MACE-MPA-0 (machine-learned potential) gives Si6O (P-31c) an average volume per atom of 14.0 Å³ per atom.
PBE+U predicts that Mg17Gd6Sn6C (Fm-3m) has an average volume per atom of 23.8 Å³ per atom.
PET-OMAD-S (machine-learned potential) gives Pt8Bi2Te (P4/mmm) an average volume per atom of 18.2 Å³ per atom.
DFT-PBE gives CdHgTe2 (P3m1) (at 4 GPa) an average volume per atom of 33.7 Å³ per atom.